DFT results

Q: What does PET-OMat-S (machine-learned potential) give for rhombohedral Rb2InAsBr6 (R-3)?
A: The lowest ω_opt(Γ) (< 0 if imaginary) is 17.94 cm⁻¹.

Q: What does PET-MAD-S 1.6 (machine-learned potential) give for orthorhombic ordered GeS0.25Se0.25Te0.5 (Fmm2) (remark: without LO-TO splitting)?
A: The top zone-centre optical mode is 234 cm⁻¹.

Task: estimate the LDA result for trigonal Zn3Hg3Se5Te (P3m1).
Answer: ΔEf -0.30 eV/atom

Task: estimate the r2SCAN+D3(BJ) result for CaCuO2 (Cmmm) (+1.5% uniaxial strain along [001], other dimensions held).
Answer: D(E) averaged from about 0.2 eV below to about 0.2 eV above EF 0.272 states/eV per atom